DFT results

orthorhombic Li2Ca2PAs in Pmm2, No. 25 was studied in GGA-PBE, where its volume equals 21 Å³ per atom.